Task: estimate the PBEsol result for the Al4 Cu1 Ru1(101) surface (space group #123) (film thickness 10.0 Å).
Answer: surface energy σ 1.34 J m⁻²

Task: estimate the PBE result for a neutral Sn-on-Si antisite (SnSi) (site 2 of 2) in ordered Sn$_{0.25}$Ge$_{0.25}$Si$_{0.5}$O$_{2}$ (space group #35) (supercell size: 24 atoms, reference: pure elements) (remark: doubtful).
Answer: E$_{form}$ 3.95 eV

Task: estimate the PBE+D3(BJ) result for a sheet of In2Sb4Se6Te3.
Answer: ionisation energy 5.38 eV

Task: estimate the MACE-MPA-0 (machine-learned potential) result for ordered Hf$_{0.5}$Ti$_{0.5}$O$_{2}$ (space group #113).
Answer: average volume per atom 11.7 Å^3/atom

Task: estimate the PBEsol result for MnCo2 (space group P-3m1).
Answer: formation energy 0.05 eV atom⁻¹

Q: What does PBE give for Ga2 N1 P1 (space group #160)?
A: The average volume per atom is 16.2 Å^3/atom.

Task: estimate the PBE result for a Sn dopant on an As site (SnAs) in Ag1 As1 Eu1 (space group #194) (25% Sn doping).
Answer: unit-cell parameter a 4.601 Å, unit cell dimension c 8.084 Å, mean distance between the dopant and its 3 nearest neighbours 2.657 Å and ΔV$_{atom}$/V$_{atom}$ 3.820 %

Task: estimate the vdW-DF-cx result for Sr2ZrSnO6 (space group P4/mbm) (remark: doubtful).
Answer: hole effective mass m$_{h}$* harmonically averaged over directions 2.391 m_e

Task: estimate the r2SCAN result for the ordered WSi$_{1.5}$Ge$_{0.5}$(010) surface (space group #38) (film thickness 6.9 Å) (remark: doubtful).
Answer: DOS within ~0.2 eV of E$_{F}$ 0.583 states/eV per atom

Q: What does revPBE give for a Si dopant on an Al site (Si$_{\mathrm{Al}}$) (site 1 of 2) in D022 vanadium trialuminide (space group #139) (1 out of 27) (remark: doubtful: it includes the strain energy of another functional's geometry)?
A: The ΔE$_{sub}$ is 0.27 eV.

Task: estimate the SCAN result for Fe3 Sn1 (space group #225) (remark: doubtful: it includes the strain energy of another functional's geometry).
Answer: formation energy 0.10 eV atom⁻¹

Q: What does r2SCAN give for the Cd1 Te3 Zn2(100) surface (space group #119) (film thickness 4.4 Å)?
A: The computed direct band gap is 2.435 eV.

Q: What does PBE give for Cu substituting for Pb (site 2 of 2) in Pb2SnS3 (space group P21/m) (1 in 8)?
A: The ΔE$_{sub}$ is 1.25 eV.

Task: estimate the PBEsol result for a neutral N vacancy (next to 2 Ge and 1 Si) in Si3Ge3N8 (space group R3) (28-atom cell) (remark: doubtful: the moment doesn't fit the electron count, so bands are partly filled on this k-mesh).
Answer: net spin magnetic moment per cell 0.854 μ_B and maximum atom-resolved spin moment 0.156 μ_B

Q: What does PBE give for ordered Hf$_{0.5}$Ti$_{0.5}$Si (space group #11)?
A: The unit-cell parameter a is 5.148 Å, the unit-cell edge length b is 3.719 Å, the unit cell dimension c is 6.760 Å, the density ρ is 7.250 g cm⁻³, the mean nearest-neighbour (NN) spacing is 2.541 Å and the lattice angle β of the conventional cell is 90.95 degrees.

Q: What does PBEsol give for a Si dopant on an Al site (SiAl) in cubic Laves phase CaAl$_{2}$ (1 out of 16)?
A: The DOS within ~0.4 eV of E$_{F}$ is 0.483 states/eV per atom.

Task: estimate the LDA (VWN) result for a two-dimensional crystal of Hf1 S4 Sn1 (space group #10) (thickness of 2 layers) (remark: doubtful: the gap is so narrow that the bands may be crossed or inverted).
Answer: computed electronic band gap 0.12 eV

Task: estimate the PET-MAD-S 1.6 (machine-learned potential) result for the Mo1 Si2 Ti1(100) surface (space group #31) (film thickness 5.9 Å).
Answer: surface energy σ 1.93 J m⁻²

Task: estimate the LDA result for the (110) surface of zinc-blende GaSb (space group F-43m) (10.8 Å film).
Answer: surface energy σ 0.66 J m⁻²

Q: What does r2SCAN+D3(BJ) give for a two-dimensional crystal of Hf1 Pt2 S6 (space group #162) (1-layer slab)?
A: The hole effective mass m$_{h}$* harmonically averaged over directions is 2.190 m_e.

Task: estimate the optB88-vdW result for a two-dimensional crystal of Ga1 Sb1 Se2 Te1 (space group #160) (thickness of 2 layers).
Answer: computed electronic band gap 0.00 eV

Q: What does PBEsol give for the B2 Co1 Fe1 Ni2(110) surface (space group #42) (film thickness 7.2 Å)?
A: The surface energy σ is 2.86 J m⁻².

Task: estimate the LAK result for a two-dimensional crystal of orthorhombic silicon monophosphide (thickness of 2 layers).
Answer: ionisation energy 5.86 eV

Task: estimate the PBEsol result for the N1 Nb1 Ta1(100) surface (space group #129) (film thickness 7.8 Å).
Answer: DOS within ~0.2 eV of E$_{F}$ 0.752 states/eV per atom

Task: estimate the PBEsol result for the (100) surface of PtCuAl4 (space group I422) (6.1 Å film) (remark: doubtful).
Answer: DOS within ~0.2 eV of E$_{F}$ 0.520 states/eV per atom

Task: estimate the r2SCAN+D3(BJ) result for yttrium monobromide (space group #164).
Answer: DOS within ~0.2 eV of E$_{F}$ 1.385 states/eV per atom and avg. Fermi velocity v$_{F}$ 2.009 10⁵ m/s

Q: What does LDA give for a (001) surface slab of molybdenum digermanide (roughly 12 Å in thickness, outermost Ge sites occupied by As)?
A: The work function is 5.02 eV.

Q: What does LDA give for Co3 Fe4 Pd1 (space group #229)?
A: The maximum atom-resolved spin moment is 2.701 μ_B.

Q: What does PBEsol give for an In dopant on a Mg site (InMg) in ordered Mg$_{0.5}$Cd$_{0.5}$Te (space group #160) (biaxial ε$_{∥}$ = -2% in (0001) ({111} in cubic indices), 1/7 substitution) (remark: doubtful)?
A: The ΔE$_{sub}$ is 1.87 eV.

Task: estimate the PBE0@PBE result for Al1 Ga1 In1 N3 (space group #4).
Answer: computed direct band gap 3.504 eV

Q: What does PBEsol give for the cobalt monotelluride(11$\bar{2}$0) surface (space group #194) (film thickness 7.9 Å) (remark: doubtful: it includes the strain energy of another functional's geometry)?
A: The surface energy σ is 0.74 J m⁻².

Task: estimate the RPBE result for the Ca4 O5 Zn1(110) surface (space group #87) (film thickness 21.1 Å).
Answer: ionisation energy 3.03 eV